Calculated properties

tetragonal Hf2TaNbGe2 (P-4m2, #115) by PBEsol => resistivity at 300 K 17.5 μΩ cm
rhombohedral Li3SbS3Te (R3m, #160) by SevenNet-0 (machine-learned potential) => elastic constant C44 5.78 GPa, Poisson's ratio (Hill average) 0.309, longitudinal speed of sound in a polycrystal 2.562 km/s, transverse speed of sound in a polycrystal 1.347 km/s, elastic Debye temperature 139.8 K